| formula | method | nearest Rh neighbor distance in the transition-state geometry of the most favorable hop [Å] | vertical distance above the clean surface's outermost atom at the saddle of the minimum-barrier hop [Å] | Bader charge at the transition state of the lowest-barrier hop [e] | unsigned Hirshfeld spin moment of the adatom in the transition state for the easiest hop [μB] |
|---|---|---|---|---|---|
| iron adatom on rhodium (111) | DFT (PBEsol) | 2.28 | 1.78 | 0.49 | 3.35 |